Simulation summary

Formula, Space group, Case, Method, Remark, Result
Li4Ca(BO3)2, "Pnnm, #58", p-type conduction, r2SCAN+SOC, "The holes are so heavy that they may hop rather than move in bands, which the calculation assumes", peak relaxation-time-normalized power factor at 300 K 12 ×10¹⁰ W/(m K² s); peak relaxation-time-normalized power factor at 600 K 14 ×10¹⁰ W/(m K² s); peak relaxation-time-normalized power factor at 900 K 15 ×10¹⁰ W/(m K² s)
6H-perovskite Ba3ZrIr2O9, -, at 600 K, DFT-r2SCAN, -, lattice thermal conductivity κ_L in the a direction 2.3 W/m-K; LTC along the b-axis 2.3 W/m-K; lattice thermal conductivity along the c axis 2.5 W/m-K